Co3 Ru3 Ta2 (space group Pmmm) was studied in PET-OMat-S (machine-learned potential) (remark: without LO-TO splitting), where its ω_max(Γ) equals 218 1/cm. Within DFT-PBEsol, La2ZrTiO7 (space group Cmc21) (-1% uniaxial strain along [100]) is found to have a strain energy of 0.741 meV/atom and a uniaxial tensile stress (negative in compression) of -1.566 GPa. Bi1 Br1 Mn2 (space group P3m1) was studied in DFT (r2SCAN), where its calculated band-gap energy equals 0.6 eV. C1 N2 Nb1 Ta2 (space group Pm) was studied in rVV10, where its DOS within ~0.2 eV of EF equals 0.229 states/eV per atom. Within DFT-PBE, Al1 In2 N4 Sc1 (space group P2/m) ((001) in-plane biaxial strain of +2%, no out-of-plane cell relaxation) (remark: without LO-TO splitting) is found to have an ω_max(Γ) of 582 1/cm. Within PET-OMat-S+D3(BJ) (machine-learned potential), Al3 Ga5 Se8 (space group P3m1) is found to have an E_f of -0.6 eV/atom. PtAg2Cu3 (space group P4mm) was studied in DFT (LDA), where its total DOS at the Fermi energy equals 0.300 states/eV per atom. Within PET-OMat-S (machine-learned potential), Ca1 O6 Ru2 Sr1 (space group I-42m) is found to have a V/N of 12 A^3/atom. Ni4 Ta3 (space group R-3) was studied in DFT (LDA), where its calculated band-gap energy equals 0.0 eV. Within BLYP, Cu6 Sb1 Sn1 (space group Pmm2) (+1.5% [001] uniaxial strain) (remark: doubtful: it relaxed to a cell whose proportions differ from the given one's by over 8%) is found to have a V/N of 16 A^3/atom. Within DFT-PBEsol, Ge3 O8 Si1 (space group P2/m) is found to have a V/N of 9 A^3/atom. CoSbO4 (space group I-4m2) (+1.6% biaxial strain in the (100) plane, other dimensions held) was studied in SevenNet-l3i5 (machine-learned potential), where its strain energy equals 4.791 meV/atom and its avg. in-plane stress (+ = tension) equals 3.689 GPa. B2 AuZn (space group Pm-3m) was studied in DFT-PBE, where its DOS within ~0.2 eV of EF equals 0.241 states/eV per atom and its ⟨vF⟩ equals 15.22 10⁵ m/s. Within DFT-PBEsol, As2 Ga1 Sb1 (space group Cm) is found to have a V/N of 25 A^3/atom. Within PBE+D3(BJ), antifluorite rubidium sulfide (space group Fm-3m) (at a pressure of 1 GPa) is found to have a calculated band-gap energy of 2.2 eV. Se1 Te1 Zr1 (space group P-6m2) (+2% uniaxial deformation along [11-20], cell otherwise fixed) was studied in DFT (LDA) (remark: doubtful), where its DOS within ~0.2 eV of EF equals 0.387 states/eV per atom. barium iron tantalate (Ba2FeTaO6) (space group P4/mmm) was studied in DFT (LDA), where its net magnetization equals 0.3 μB/atom. Within DFT-PBEsol, Al6 N5 P1 (space group P3m1) (-2% (0001) biaxial strain) is found to have a lattice parameter a of 3.140 Å, a c of 16.12 Å, a density of 3.173 g/cc, an average nearest-neighbor distance of 1.929 Å, a minimum first-shell coordination distance d_min of Al of 1.898 Å and a distance from aluminum to the furthest atom in its first coordination sphere of 1.906 Å. SnSi4 (space group Imma) (on the lattice of GeSi4) was studied in DFT-PBE, where its average nearest-neighbor distance equals 2.354 Å and its mean distance d_avg of the 4 nearest atoms from the Sn site equals 2.498 Å. Within DFT-PBE, potassium iodide (KI) (space group P6_3/mmc) (at a pressure of 3 GPa) is found to have a lattice parameter a of 4.636 Å, a c of 8.316 Å, a density of 3.561 g/cc, an average nearest-neighbor distance of 3.389 Å, a minimum first-shell coordination distance d_min of I of 3.389 Å and a distance from iodine to the furthest atom in its first coordination sphere of 3.389 Å. In the lab, KI (Fm-3m) at ambient pressure shows a density of 3.12 g/cm³ (293 to 298 K). Hf1 O8 Zr3 (space group P-4m2) (-2% (001) biaxial strain) was studied in DFT-PBE, where its orientationally averaged effective hole mass (harmonic average) equals 1.139 mₑ. Si4 Ti2 V1 Zr1 (space group Pmm2) was studied in DFT-PBE, where its E_f equals -0.5 eV/atom. Within DFT-PBEsol, Ca2 Cu1 (space group Pnma) (+3.6% [100] uniaxial strain) (remark: doubtful) is found to have a ⟨ε⊥⟩ of -1.067 %. F8 In2 Ni1 (space group P2_1/c) was studied in PBE+U, where its E_f equals -2.6 eV/atom.